Simulation summary

An added Se atom (bonded to 2 Si at 2.29 to 2.30 Å and 1 Al at 2.38 Å; 1.4 Å into the amorphous Si3N4 from the interface at the metal face (0001) of Al0.25Ga0.75N) at an N dangling bond (backed by two Si and one Al) with Se in place of the N (charge +2; 1.4 Å into the amorphous Si3N4 from the interface at the metal face (0001) of Al0.25Ga0.75N) in a stack of Si3N4 on the polar faces of Al0.25Ga0.75N was studied in PBEsol ΔSCF on HSE06 geometries (remark: atoms' shifts narrowly missed their lab check; one small model of the interface; includes a wider rearrangement of the stack; its carriers may lie in a trap of the stack's own; a bond of the stack has broken), where its Se 3d binding energy relative to gas-phase H2Se (solid referenced to the Al0.25Ga0.75N valence band maximum, gas to the vacuum level) equals -8.49 eV.